First-principles data

orthorhombic GaAlNAs [No. 17], neutral As vacancy, cell size N_atoms = 32 | HSEsol | average DOS within approximately ±0.4 eV of the Fermi level 0.119 states/eV per atom
orthorhombic W2Mo4RuIr [No. 47] | LDA | formation energy 0.0 eV per atom
Al5As4P [I-4] | GFN1-xTB (tight binding) | V/N 22 A^3/atom
r-TiAl2, (001) slab, 18.1 Å thick layer | PBEsol | E_surf 1.8 J/m2
ScMo2AlIn3 [Fmm2] | MACE-MPA-0 (machine-learned potential) | K0 120 GPa
tetragonal Fe5CoNi4 [No. 83], (110) slab, 7.9 Å thick layer | r2SCAN | average nearest-neighbor distance ⟨dNN⟩ 2.425 Å | distance between the top and bottom atomic planes of the slab 7.129 Å | smallest interatomic separation 2.388 Å
Y2ZnAl [P4/mmm], (110) surface, 7.5 Å film | WC | average DOS within approximately ±0.2 eV of the Fermi level 0.864 states/eV per atom
rhombohedral Sb10Se3 [No. 166], neutral Sb vacancy (site 2 of 5), cell size N_atoms = 52 | r2SCAN+D3(BJ)-ATM | average DOS within approximately ±0.4 eV of the Fermi level 0.217 states/eV per atom
monoclinic Ta2Mo2Se7Te [No. 6], neutral Mo-on-Ta antisite defect (next to 4 Se and 2 Te), supercell size: 24 atoms, reference: pure elements | r2SCAN+D3(BJ) | energy of formation 0.3 eV
monoclinic HCrO2 [No. 9], neutral H vacancy, supercell size: 32 atoms, reference: pure elements | r2SCAN+rVV10 | energy of formation 1.7 eV
Mg2HfZn3 [P4/mmm], (110) surface, 8.9 Å film | PET-OMAD-S (machine-learned potential) | E_surf 1.1 J/m2
tetragonal YPd7Si2 [No. 139], (100) slab, 4.0 Å thick layer | PBEsol | average DOS within approximately ±0.2 eV of the Fermi level 0.465 states/eV per atom
tetragonal VCo2Ga3 [No. 123], Hg replacing Ga (13-fold site), site fraction 1/12 | HSE06 | average DOS within approximately ±0.4 eV of the Fermi level 0.298 states/eV per atom
δ-AuSn, Cr replacing Au, site fraction 1/16 | r2SCAN | substitution energy 0.6 eV
monoclinic Ta5Mo3 [No. 12], Zr replacing Ta (site 3 of 3), site fraction 1/15 | PBEsol | average DOS within approximately ±0.4 eV of the Fermi level 0.843 states/eV per atom
C14N2H6SeS [P1] | r2SCAN+D3(BJ) (remark: doubtful) | mh* (harmonic average over directions) 0.489 mₑ
Cd2Sn2PSb3 [C2] | r2SCANh | theoretical band gap 0.4 eV
monoclinic Ni3Cu4 [No. 12], (001) slab, 5.2 Å thick layer | r2SCAN | net spin moment 0.3 μB/atom
rhombohedral La2RhSe [No. 166], (11-20) slab, 6.2 Å thick layer | AM05 | work function 2.6 eV
monoclinic Zn3Mo2O9 [No. 11], Cd replacing Mo (site 2 of 2), site fraction 1/4 | r2SCAN+rVV10 (remark: doubtful: it includes the strain energy of another functional's geometry) | substitution energy 11.4 eV
rhombohedral Nb3W4 [No. 166] | mBEEF | average DOS within approximately ±0.2 eV of the Fermi level 0.525 states/eV per atom
tetragonal Ru4GeSi3 [No. 123] | HISS | average DOS within approximately ±0.4 eV of the Fermi level 0.102 states/eV per atom
6R-tantalum disulfide, Te replacing Ta (site 2 of 2), site fraction 1/8 | optB86b-vdW (remark: doubtful: it includes the strain energy of another functional's geometry) | substitution energy 4.9 eV
tetragonal Ir4Rh5Ni [No. 123], (110) slab, 7.6 Å thick layer | r2SCAN | work function 5.3 eV
tetragonal Ca2Pd3GaGe4 [No. 115] | PBEsol | average DOS within approximately ±0.4 eV of the Fermi level 0.386 states/eV per atom
tetragonal ScPtIn2 [No. 139], (100) slab, 6.7 Å thick layer | HSE06 (remark: doubtful: it includes the strain energy of another functional's geometry) | E_surf 1.0 J/m2
monoclinic CuMnBr6 [No. 12], Ag replacing Cu, site fraction 1/4 | rVV10 | largest single-site spin moment (m_max) 2.922 μ_B
tetragonal Sr2Pd [No. 140], (100) slab, 14.9 Å thick layer | r2SCAN+D3(BJ)-ATM | work function 2.4 eV
Hf3S3Se2Te [R3], sheet, 2 layers | r2SCAN+D3(BJ) | electron affinity χ 4.9 eV
monoclinic scandium(III) sulfide (Sc2S3) [No. 15] | r2SCAN | V/N 21 A^3/atom
tetragonal ScHf4Zn5 [No. 123] | r2SCAN | average DOS within approximately ±0.2 eV of the Fermi level 0.475 states/eV per atom
monoclinic HfZrSe3Te [No. 12], two-dimensional structure, thickness 1 layer | LDA | electron affinity χ 5.4 eV